Calculated properties

## hydroxylated α-cristobalite SiO2(101) with 4.9 single silanols per nm², reaction O-H* + Ru(EtCp)(dmpd) → O-Ru(EtCp)* + Hdmpd (first ligand exchange; dmpd = 2,4-dimethylpentadienyl), 1.63 nm² cell
r2SCAN+rVV10 results
ZPE contribution to the surface reaction barrier E_a, referenced to the adsorbed reactant: -0.03 eV
zero-point energy correction to the transition-state energy relative to the separated reactants: -0.02 eV
zero-point vibrational contribution to ΔE_ads in the pre-reaction state: 0.00 eV
ΔE_ZPE of the overall reaction, from separated reactants to separated products: -0.02 eV

## otherwise clean Si0.25Ge0.75(001)-2×1, reaction H* + H* → H2(g) (recombinative desorption) at the two atoms of one dimer (Si-H and Si-H), 2.51 nm² cell
r2SCAN+rVV10 results
remark: one random arrangement of the alloy
ZPVE correction to the activation barrier: -0.11 eV
zero-point energy correction to the reaction energy to the separated products: -0.16 eV

## hydroxylated α-Al2O3(0001) surface (15.3 bridging OH nm⁻²), reaction O-H* + AlMe2Cl → O-AlMeCl* + CH4 (first ligand exchange), 1.37 nm² cell
r2SCAN+rVV10 results
ZPE contribution to the surface reaction barrier E_a, referenced to the adsorbed reactant: -0.11 eV
zero-point energy correction to the transition-state energy relative to the separated reactants: -0.04 eV
zero-point vibrational contribution to ΔE_ads in the pre-reaction state: 0.07 eV
ΔE_ZPE of the overall reaction, from separated reactants to separated products: 0.02 eV

## Si0.5Ge0.5(100), with OH on each dimer's Si and H on its Ge, on alternate sides of the row, etch step (*Ge)(*GeH)(*Si)Si(OH) + HF(g) + H2O(g) → (*GeH)(*Si)SiF(OH) + *GeH + H2O(g) (HF breaking the Si-Ge back bond, with H2O as the proton's relay), at the Si that starts bonded to O at 1.66, Si at 2.36, Ge at 2.39 and Ge at 2.47 Å, whose 2.39 Å bond breaks, 1.22 nm² cell
r2SCAN+rVV10 results
remark: one random arrangement of the alloy
zero-point contribution to the activation barrier measured from the adsorbed reactant: -0.20 eV
ZPE correction to the transition-state energy relative to the separated reactants: 0.00 eV
zero-point vibrational energy (ZPVE) correction to the coadsorption energy of the two unreacted molecules: 0.21 eV
ZPE contribution to the overall reaction energy (reactants and products both separated): 0.03 eV

## Al(111) with 0.9 H per nm² on its terrace, etch step *AlH2 + *H → AlH3(g) (the Al is an adatom, and takes H from the terrace), 1.10 nm² cell
r2SCAN+rVV10 results
remark: the saddle may be that of another motion
zero-point vibrational energy correction to the activation barrier: -0.01 eV

## β-Si3N4(0001) with 6.0 NH2 and 6.0 NH per nm², reaction N-H* + Si2Cl6 → N-Si(SiCl3)Cl2* + HCl (first ligand exchange; SiCl3 = trichlorosilyl), 1.50 nm² cell
r2SCAN+rVV10 results
ZPE contribution to the surface reaction barrier E_a, referenced to the adsorbed reactant: -0.14 eV
zero-point energy correction to the transition-state energy relative to the separated reactants: -0.10 eV
zero-point vibrational contribution to ΔE_ads in the pre-reaction state: 0.04 eV

## Si(001) 2×1 surface, H-terminated away from the reaction site, with one P atom in the nearest top-layer site of the same kind not bonded to the reaction site, reaction SiHCl3(g) → SiHCl2* + Cl* (dissociative adsorption) at the two atoms of one dimer (bare Si and bare Si), no H on P, 2.36 nm² cell
r2SCAN+rVV10 results
ZPE contribution to the surface reaction barrier E_a, referenced to the adsorbed reactant: -0.01 eV
zero-point energy correction to the transition-state energy relative to the separated reactants: 0.00 eV
zero-point vibrational contribution to ΔE_ads in the pre-reaction state: 0.01 eV
zero-point vibrational energy (ZPVE) correction to the reaction energy of the product relative to the separated reactants: 0.02 eV

## hydrogen-terminated silicon (111) with one Si-H bond per top-layer atom, etch step (*Si)GeF3 + HCl(g) → *SiH + GeClF3(g) (HCl breaking the last Ge-Si back bond), 1.15 nm² cell
r2SCAN+rVV10 results
zero-point contribution to the activation barrier measured from the adsorbed reactant: -0.09 eV
ZPE correction to the transition-state energy relative to the separated reactants: -0.06 eV
vibrational zero-point correction to ΔE_ads of the unreacted molecule: 0.04 eV
ZPE contribution to the overall reaction energy (reactants and products both separated): 0.05 eV

## H-saturated Ge(100)-(2×1) dimer surface, one H per dimer atom, reaction Ge-H* + Hf(NEtMe)4 → Ge-Hf(NEtMe)3* + HNEtMe (ligand exchange on a hydrogen-ended surface), 1.28 nm² cell
r2SCAN+rVV10 results
ZPE contribution to the surface reaction barrier E_a, referenced to the adsorbed reactant: -0.03 eV
zero-point energy correction to the transition-state energy relative to the separated reactants: -0.02 eV
zero-point vibrational contribution to ΔE_ads in the pre-reaction state: 0.01 eV
ΔE_ZPE of the overall reaction, from separated reactants to separated products: 0.14 eV

## InP(100)-(2×2), ending in P dimers with one H each, etch step *In + *PH + HF(g) + NH3(g) → *In-F + *PH-H + NH3(g) (HF splitting its H-F bond over In and PH, with NH3 as the proton's relay), 1.39 nm² cell
r2SCAN+rVV10 results
zero-point energy contribution to the activation energy from the adsorbed state: -0.09 eV
zero-point energy correction to the transition-state energy, relative to the separated reactants: 0.05 eV
zero-point contribution to E_coads of both molecules before reaction: 0.14 eV
zero-point contribution to the reaction energy with reactants and products both at infinite separation: 0.01 eV

## otherwise H-covered GaN(0001), with one Mg atom in the nearest like top site that isn't bonded to the site, reaction NH2* + H* → NH3(g) (recombinative desorption) at two neighbouring top atoms (Ga-NH2 and Ga-H), H on three top atoms in four, 1.05 nm² cell
r2SCAN+rVV10 results
remark: the surface rearranged as it relaxed
ZPVE correction to the activation barrier: -0.09 eV
zero-point energy correction to the reaction energy to the separated products: 0.03 eV

## adsorbate-free Mo(110), reaction OMe* → H2C=O* + H* (ligand's decomposition on a metal; following MeOH → OMe* + H), 1.12 nm² cell
r2SCAN+rVV10 results
ZPVE correction to the activation barrier: -0.19 eV
zero-point correction to ΔE_rxn: -0.15 eV